Simulation summary

formula; symmetry; theory; magnetic moment [μB per atom]
Ni8Cd; No. 139; DFT-r2SCAN; 0.57
SnReS4; No. 12; DFT-HSE06; 0.49